| formula | system | theory | remark | shift of the onset of the O K-edge absorption (relative to the same atom without the defect) [eV] | shift of the centroid of the O K-edge absorption (relative to the same atom without the defect) [eV] |
|---|---|---|---|---|---|
| amorphous oxide of Ga and Zn in the atomic ratio 5:1 | O atom (neighbours Ga at 1.80 Å (which has 4 O), Ga at 1.86 Å (6 O), Ga at 2.33 Å (5 O); 3.69 Å from the defect) at an O vacancy (charge 0; the missing O was bonded to 3 Ga; nearest metals Ga at 1.3 Å, Ga at 1.4 Å, Ga at 3.0 Å, Ga at 3.2 Å and Ga at 3.5 Å) | LAK with a full core hole on r2SCAN geometries | such values missed their lab check; a learned potential made the glass; includes a lasting rearrangement of the glass | -0.39 | -0.02 |
| amorphous oxide of Ga and Zn in the atomic ratio 1:2 | O atom (neighbours Zn at 1.95 Å (which has 4 O), Zn at 1.95 Å (4 O), Zn at 1.99 Å (3 O), Zn at 2.06 Å (4 O); 2.98 Å from the defect) at an O vacancy (charge 0; the missing O was bonded to 1 Ga and 2 Zn; nearest metals Zn at 1.3 Å, Ga at 1.6 Å, Zn at 1.7 Å, Zn at 3.4 Å and Ga at 3.5 Å) | LAK with a full core hole on r2SCAN geometries | such values missed their lab check; a learned potential made the glass | -0.43 | 0.19 |
| amorphous oxide of In and Zn in the atomic ratio 2:1 | O atom (neighbours In at 2.17 Å (which has 6 O), In at 2.20 Å (3 O), In at 2.23 Å (6 O), In at 2.34 Å (6 O); 3.5 Å from the defect) at an O vacancy (charge 0; the missing O was bonded to 3 In; nearest metals In at 1.7 Å, In at 1.8 Å, In at 2.8 Å, In at 3.3 Å and In at 3.7 Å) | LAK with a full core hole on r2SCAN geometries | such values missed their lab check; a learned potential made the glass | -0.43 | -0.22 |
| amorphous oxide of Ga and Zn in the atomic ratio 1:1 | O atom (neighbours Ga at 1.94 Å (which has 4 O), Zn at 2.01 Å (4 O), Zn at 2.04 Å (4 O), Ga at 2.14 Å (4 O); 2.61 Å from the defect) at an O vacancy (charge 0; the missing O was bonded to 3 Ga; nearest metals Ga at 1.6 Å, Ga at 1.7 Å, Ga at 2.4 Å, Zn at 3.0 Å and Zn at 3.4 Å) | r2SCAN with a full core hole | such values missed their lab check; a learned potential made the glass | -0.16 | -0.17 |